Simulation summary

[r²SCAN+rVV10] one Si atom on the otherwise adsorbate-free, distorted (100) surface of cubic TaN (remark: not checked against measurements; the adatom is metastable, as it's lower once it enters or rearranges the surface; the slab's magnetism may be an artefact; a soft, vacancy-free slab, unlike the real crystal): adsorption energy from the free atom (negative if bound) = -4.640 eV
[rev-vdW-DF2] a single Ru adatom on bare tetragonal W2N(001), of the β-Mo2N type (remark: the same calculation in r2SCAN+rVV10 missed its lab check on metal adatoms; the adatom is metastable, as it's lower once it enters or rearranges the surface; the surface is metastable, as it has a lower form): adsorption energy from the free atom (negative if bound) = -6.153 eV
[RPBE] single silicon atom on the (0001) face of titanium (remark: not checked against measurements): adsorption energy from the free atom (negative if bound) = -4.699 eV
[RPBE] single ruthenium atom on the (211) face of molybdenum (remark: the same calculation in r2SCAN+rVV10 missed its lab check on metal adatoms): adsorption energy from the free atom (negative if bound) = -5.790 eV
[r²SCAN+rVV10] a single Cu adatom on Co(0001) with Ga in a quarter of its top layer (remark: this method missed its lab check on metal adatoms; the added element's arrangement is assumed): adsorption energy from the free atom (negative if bound) = -3.114 eV
[PBEsol] single gold atom on the (110) face of tungsten (remark: the same calculation in r2SCAN+rVV10 missed its lab check on metal adatoms): adsorption energy from the free atom (negative if bound) = -4.143 eV
[RPBE] isolated B adatom on the bare TiN(100) surface (remark: not checked against measurements): adsorption energy from the free atom (negative if bound) = -4.172 eV
[RPBE] isolated Mo adatom on Ru(0001) under 3% biaxial compressive strain (remark: the same calculation in r2SCAN+rVV10 missed its lab check on metal adatoms): adsorption energy from the free atom (negative if bound) = -4.590 eV
[RPBE] single Cu adatom on Cu(100) under 3% biaxial tensile strain (remark: the same calculation in r2SCAN+rVV10 missed its lab check on metal adatoms): adsorption energy from the free atom (negative if bound) = -2.551 eV
[PBEsol] Cu/Ir(111) (single adatom, 3% biaxial tensile strain) (remark: the same calculation in r2SCAN+rVV10 missed its lab check on metal adatoms): adsorption energy from the free atom (negative if bound) = -3.703 eV
[r²SCAN+rVV10] isolated Mo adatom on Ta(110) with 0.25 ML of Mo substituted into the surface layer (remark: this method missed its lab check on metal adatoms; the added element's arrangement is assumed): adsorption energy from the free atom (negative if bound) = -5.044 eV
[r²SCAN+rVV10] a single Co adatom on Si(100)-(2×1), with one Cl on each dimer atom (remark: this method missed its lab check on metal adatoms; it lies within the top layers, so is no ordinary adatom; functionals disagree on its spin): adsorption energy from the free atom (negative if bound) = -3.479 eV